Simulation summary

r2SCAN+U predicts that trirutile-type NiTa₂O₆ has a net magnetic moment of 0.0 μB per atom.

r2SCAN+U predicts that monoclinic LiLa₂MoO₆ (P2₁/c) has a net magnetic moment of 0.1 μB per atom.

r2SCAN predicts that Na4IrO4 (I4/m) has a net magnetic moment of 0.0 μB per atom.

r2SCAN predicts that monoclinic GdB₃O₆ (C2/c) has a net magnetic moment of 0.7 μB per atom.

r2SCAN+U gives Ruddlesden-Popper BaLa₂Fe₂O₇ a net magnetic moment of 0.0 μB per atom.

r2SCAN predicts that rhombohedral ZnIrF₆ (R3̄) has a net magnetic moment of 0.1 μB per atom.

r2SCAN+U predicts that rhombohedral MgNiTi₂O₆ (R3) has a net magnetic moment of 0.0 μB per atom.

r2SCAN+U+rVV10 predicts that triclinic MoC₄O₄F₆ (P1̄) has a net magnetic moment of 0.0 μB per atom.